Calculated properties

a-In–Ga–Zn–O with cation ratio In:Ga:Zn = 1:3:2, Ga atom (bonded to 4 O; 3.43 Å from the defect) at an O vacancy (charge +2; the missing O was bonded to 2 Ga and 1 Zn; nearest metals Ga at 2.3 Å, Zn at 2.7 Å, Ga at 3.2 Å, Ga at 3.4 Å and Zn at 3.5 Å) | LAK on r2SCAN geometries (remark: such values missed their lab check; a learned potential made the glass; the sign means little, as η is near 1) | ⁷¹Ga QCC (C_Q): -9.2 MHz
a-In–Ga–Zn–O with cation ratio In:Ga:Zn = 3:1:2, Ga atom (bonded to 6 O; to 5 O without the defect; 3.93 Å from the defect) at interstitial H (charge -1; as H on metal; nearest metals Zn at 1.7 Å, Zn at 1.7 Å, In at 3.0 Å, In at 3.2 Å and Ga at 3.3 Å) | LAK on r2SCAN geometries (remark: such values missed their lab check; a learned potential made the glass; the structure isn't a minimum in HSE06; usually not the lowest form at this charge; includes a lasting rearrangement of the glass) | ⁷¹Ga QCC (C_Q): 10.7 MHz
amorphous InGaZnO$_4$ quenched at 3 K/ps, Ga atom (bonded to 5 O; 3.15 Å from the defect) at an O vacancy holding one H (charge +1; as H on metal; the missing O was bonded to 3 In and 1 Zn; nearest metals Zn at 2.0 Å, In at 2.0 Å, In at 2.7 Å, In at 3.1 Å and Ga at 3.3 Å) | HSE06 on r2SCAN geometries (remark: such values missed their lab check; a learned potential made the glass) | ⁷¹Ga QCC (C_Q): 16.1 MHz
a-In–Ga–Zn–O with cation ratio In:Ga:Zn = 2:1:2, Ga atom (bonded to 5 O at 1.83 to 2.20 Å), pristine structure from quench run 2 | LAK on r2SCAN geometries (remark: such values missed their lab check; a learned potential made the glass) | ⁷¹Ga QCC (C_Q): -31.3 MHz